When a (100) slab of tetragonal CaCo2P2 in I4/mmm (film 5.7 angstroms in thickness) is calculated with PBEsol, the mean nearest-neighbour (NN) spacing is 2.280 Å, the film thickness t from the outermost nuclear positions is 4.408 Å and the minimum distance between any two atoms is 2.076 Å.
We ran HSE06 on a (010) slab of α-cesium fluorosulfinate (film 12.6 angstroms in thickness) and found that its valence band maximum below the vacuum level is 7.49 eV.